CuHg2Ga (I4/mcm); r²SCAN; crystal density 11.16 g/cm^3; decomposition energy ΔE_d (compound minus competing phases) 124 meV atom⁻¹; E_coh 1.85 eV per atom; density of states at the Fermi level 0.36 per eV per atom
MgAlSiN3 (Cc, no. 9), sodium in an interstitial position; the study of a defect (r²SCAN, against HSE06's band edges); defect formation enthalpy at mid-gap E_F under the growth conditions most favourable to the defect 3.90 eV; E_f(Na_i) at E_F = E_VBM + E_g/2 with μ_Na at its elemental value 3.90 eV
RbKNa2Bi2Si2O7(CO3)2 (P1); r²SCAN+rVV10; volume per atom 13.7 Å³ per atom
Cs2CuVTe4 (C2/c), no spin; r²SCAN+rVV10; shear elastic modulus 7.7 GPa; tensile modulus 19.8 GPa
Ni3IrAs3Se5 (010) (P1, no. 1); r²SCAN; surface energy γ 0.60 J/m²
Hf2Nb3Ge4 (101) (Pnma, no. 62); r²SCAN; r2SCAN energy change on adsorption of CH4 without dissociation -0.29 eV
SrSn3F12 (P21); HSE; theoretical energy gap 4.88 eV
Bi4O7 (P-1); r²SCAN; crystal density 9.15 g/cm^3; decomposition energy ΔE_d (compound minus competing phases) -13 meV atom⁻¹; E_coh 3.83 eV per atom
LiBa2IO6 (Fm-3m); r²SCAN; K_0 87 GPa
Sc5ZrN4 (11-2) (P2/m, no. 10); r²SCAN+rVV10; surface energy γ 1.60 J/m²
MgPtZn (Imma, no. 74); GGA-PBEsol; volume per atom 15.9 Å³ per atom
TlInTeO6 (Cmmm, no. 65); HSE; theoretical energy gap 1.01 eV
FeSb8(BF4)7F36 (Pm), (10-1) surface; r²SCAN+rVV10 (remark: perhaps lowered by a distortion); surface energy γ 0.16 J/m²
YTaN2 (010) (Pnma, no. 62); r²SCAN; surface energy γ 2.13 J/m²
ThVB2 (Pnma); r²SCAN; volume per atom 14.1 Å³ per atom
CdS (P63/mmc, no. 194); HSE; theoretical smallest valence-to-conduction band separation at the same k-point 1.71 eV; theoretical band gap in the presence of spin-orbit coupling 1.69 eV; vs experimental value: CdS (P63mc): band gap = 2.4 eV (bulk); CdS (wurtzite, zincblende): band gap = 2.42 eV (300 K, direct)
Ti(CO3)2 (Pa-3); r²SCAN; ΔE_f -1.98 eV per atom
Ru2TiSb (I4/mmm, no. 139); r²SCAN-L; net magnetic moment μ 0.00 μB per atom
Li2H4TeO6 (P1, no. 1); r²SCAN+D4; shear elastic modulus 30 GPa; tensile modulus 77 GPa
Rh2O3 (Pbcn), (211) surface; r²SCAN; surface energy γ 1.96 J/m²
TlGe52Bi (R3m), (11-20) surface; r²SCAN; surface energy γ 1.07 J/m²
HfNbGe (P63/mmc, no. 194); r²SCAN; K_0 156 GPa
Sc2S3 (Fddd, no. 70); GW (G0W0@r²SCAN); theoretical energy gap 2.50 eV; vs experimental value: band gap = 2.8 eV
TiNbCoNiSi2 (Pmn21); r²SCAN; net magnetic moment μ 0.00 μB per atom